First-principles data

r2SCAN+rVV10 gives tetragonal Hf₀.₅Zr₀.₅O₂ (P42/nmc) whose O sites are 3.12% vacant, uncompensated (clamped to the polar phase's (001) plane at -2% biaxial strain, in its own lowest orientation, one quasi-random Hf16Zr16O62 cell) a mean Born effective charge of Hf of 5.40 e, a mean Born effective charge of Zr of 5.13 e and a mean Born effective charge of O of -2.72 e.